Compound  Space group  Functional  Result
B2Ba3Fe3O12  R-3m, rhombohedral  r²SCAN+U  computed energy gap 0.00 eV
BaH6Pt  R-3m, rhombohedral  r2SCAN  computed energy gap 3.36 eV
FeNiO3  P-1, triclinic  r²SCAN+U  mass density 5.57 g cm⁻³; decomposition energy ΔE_d (compound minus competing phases) 96 meV/atom
Co3CrCuPtS8  Cm, monoclinic  r2SCAN  computed energy gap 0.07 eV